Calculated properties

Formula & Space group & Case & Functional & Remark & Result \\
\hline
an extra O atom in amorphous Ru72B28 & - & in one cell, at the most stable site, with nearby atoms B 1.44, Ru 2.04, Ru 2.10, Ru 2.16, Ru 2.44 Å away & r2SCAN & a learned potential made the glass & vibrational frequency ν_min of O (lowest of 3 modes, fixed host) 352 cm^-1; O local vibrational mode (LVM) frequency (middle of three, fixed host) 469 cm^-1; highest of the three O vibrational frequencies with host atoms fixed 641 cm^-1 \\
the reaction Ru(PF2)(PF3)* → Ru(PF3)* + PF2* on Ru(0001) & - & - & optB88-vdW//rev-vdW-DF2 & the same calculation in rev-vdW-DF2 missed its lab check & energy barrier for the surface reaction from the adsorbed initial state 0.76 eV \\
tetragonal La2Pd2Pb & P4/mbm, #127 & r²SCAN geometry & r²SCAN + SOC & - & a-axis ρ₀λ figure of merit in the constant-mean-free-path approximation 24.0 ×10⁻¹⁶ Ω m²; ρ₀λ product along c (constant mean free path approximation) 17.8 ×10⁻¹⁶ Ω m²; ρλ product (constant mean free path, from the direction-averaged conductivity) 21.5 ×10⁻¹⁶ Ω m² \\
dissociative ionization of gas-phase WF5Cl by electron impact to give WF5⁺ + Cl + 2e⁻ & - & - & ωB97M-V//ωB97X-D3(BJ) & not checked against measurements & 0 K thermochemical limit for the reaction 12.29 eV \\
HF adsorbed on bare bixbyite-structured In2O3(111) & - & coverage 0.56 per nm², reacted: split into F (on In) and H (on O), 1 F-H bond opened & ωB97M-V//r²SCAN+rVV10 & not checked against measurements; other products may be lower & reactive adsorption energy relative to the gas-phase molecule (negative = exothermic) -2.19 eV \\
gaseous BaMe & - & name: methylbarium & ωB97M-V//ωB97X-D3(BJ) & - & energy of the relaxed cation relative to the cation at the neutral geometry -0.04 eV; anion relaxation energy (E_relaxed − E_neutral geometry) -0.01 eV \\
In,Nb-codoped polar orthorhombic ZrO2 (Pca2₁) with 12.5% In and 12.5% Nb on the cation sites & - & zero external stress, one Zr24In4Nb4O64 SQS supercell, one domain, index 1 for the long axis and 3 for the polar axis, pointing along P relative to fluorite & PBEsol & not checked against measurements & 33 component of the piezoelectric stress tensor e -1.82 C/m²; 31 component of the piezoelectric stress tensor e -2.62 C/m²; 32 component of the piezoelectric stress tensor e -2.01 C/m²; 15 component of the piezoelectric stress tensor e -0.39 C/m²; 24 component of the piezoelectric stress tensor e 0.78 C/m² \\
Cu2O(100) with 5.6×10¹⁴ cm⁻² bridging OH (copper native oxide model) & - & butylphosphonic acid adsorbed, supercell area of 1.43 nm² & transition-state theory on optB88-vdW//r²SCAN+rVV10 & not checked against measurements & k_B T² d ln k_des/dT for molecular desorption at 250 °C 1.52 eV; lg(k_des/s⁻¹), molecular desorption, T = 150 °C 2.6; lg(k_des/s⁻¹), molecular desorption, T = 250 °C 6.1; lg(k_des/s⁻¹), molecular desorption, T = 350 °C 8.4; lg(k_des/s⁻¹), molecular desorption, T = 450 °C 10.1 \\
layer of Cl adatoms on the (110) surface of RuAl with mixed Al-Ru termination & - & A = 1.01 nm² & r²SCAN+rVV10//rev-vdW-DF2 & not checked against measurements; the slab's lower magnetic state isn't used & average formation energy per adsorbate at a coverage of 1.0 nm⁻², relative to gas-phase Cl2 -2.51 eV; average formation energy per adsorbate at a coverage of 3.0 nm⁻², relative to gas-phase Cl2 -2.55 eV; average formation energy per adsorbate at a coverage of 4.9 nm⁻², relative to gas-phase Cl2 -2.53 eV; average formation energy per adsorbate at a coverage of 5.9 nm⁻², relative to gas-phase Cl2 -2.54 eV; average formation energy per adsorbate at a coverage of 7.9 nm⁻², relative to gas-phase Cl2 -2.49 eV; average formation energy per adsorbate at a coverage of 9.9 nm⁻², relative to gas-phase Cl2 -2.22 eV \\
MoNF3* + H* → MoNF2* + HF* on the Mo/N-terminated β-Mo2N(001) surface & - & - & RPBE//rev-vdW-DF2 & this method puts whole depositions too far uphill & reaction energy for separately adsorbed reactants and products 1.73 eV \\
amorphous InGaZnO4 & - & O atom (bonded to 2 In and 1 Ga; 2.58 Å from the defect) at an O vacancy holding one H (charge +1; as H on metal; the missing O was bonded to 3 In and 1 Zn; nearest metals Zn at 1.9 Å, In at 2.0 Å, In at 2.4 Å, In at 2.4 Å and Ga at 3.5 Å) & LAK on r²SCAN geometries & such values missed their lab check; a learned potential made the glass & electric quadrupole coupling constant C_Q of the O-17 nucleus 5.95 MHz \\
Si(100)-(2×1), with one H on each dimer atom & - & etch step (*Si)2(*SiH)SiF + HF(g) + H2O(g) → (*Si)2SiF2 + *SiH2 + H2O(g) (HF breaking the Si-Si dimer bond, with H2O as the proton's relay; doped with As; As in place of a subsurface Si, two bonds from the site), 1.18 nm² cell & r²SCAN+rVV10 & a state is metallic, and so sensitive to the k-mesh; its k-points omit Γ, so the gap may be too wide; the saddle covers only part of the step & calculated gap between the highest occupied and lowest unoccupied levels of the thin slab at the TS, including surface states 0.00 eV \\
a-Si3N4 surface bearing 4.3 NH2 groups and 4.3 NH groups per nm² & - & reaction RuO4 → RuO4* (in which the surface's Si-N bond parts) at a full inhibitor layer of butyltrihydroxysilane (bound by Si(nBu)(OH)3 + NH2* → SiC4H11O3* + NH3; 3.4 per nm²), surface cell area 1.16 nm², p = 10 Pa & transition-state theory on rev-vdW-DF2//r²SCAN+rVV10 & not checked against measurements; a structure isn't fully relaxed; from a constrained structure, not a true saddle; its edge-sharing tetrahedra may be unusually reactive; its electronic state is in doubt; one patch of a glass that a learned potential made; the slab has a lower form; with estimated vibrations & log10 k_fwd (k_fwd in s⁻¹, adsorbed reactant) at 250 °C -19.9 \\
amorphous HfO2 bearing 6.7 OH groups per square nanometer & - & I atom (bonded to Hf of the surface; accepting an H bond from O) of reacted HI (split into I (on Hf) and H (on O)), adsorption density 0.84 nm⁻² & r²SCAN+rVV10 & one small patch, and a learned potential made the glass; other products may be lower & I(adsorbate)-Hf(surface) bond distance 3.10 Å; length of the hydrogen bond accepted from oxygen, measured between H and the acceptor 2.88 Å; height along the surface normal, measured from the adsorbate-free slab's topmost heavy atom -0.9 Å \\
tetragonal P42/nmc ZrO2 with Gd substituting 12.5% of the cation sites and charge-compensating vacancies on 3.12% of the O sites & - & coherent with the (111) plane of the polar phase at -2% biaxial strain, in its own most stable orientation, one SQS supercell (Zr28Gd4O62) & PBEsol & the same calculation in r2SCAN+rVV10 missed its lab check; the tetragonal cell is distorted, and is tetragonal only on average & tr(ε^S)/3 (static, relative) 39.6; clamped out-of-plane static dielectric constant, with the fourfold axis tilted about 55° from the normal 50.0; lowest principal low-frequency permittivity at constant strain, electronic plus ionic 27.7; intermediate principal component of the static permittivity tensor (clamped) 36.9; largest principal low-frequency dielectric constant, clamped (fixed strain) 54.1 \\
beta-gallium oxide & C2/m, #12 & gallium monovacancy (VGa), charge -2, spin 1/2, on the Ga site with 4 O at a mean 1.84 Å, about Cs symmetry, nucleus: Ga with 6 O at 1.92 to 2.05 Å, part of the defect, 3.64 Å from the atom with the most spin & r²SCAN on HSE06 geometries & the state is in doubt & ⁶⁹Ga quadrupolar coupling constant C_Q 15.2 MHz; spin-up minus spin-down electron count in the atom's Voronoi cell 0.000 electrons \\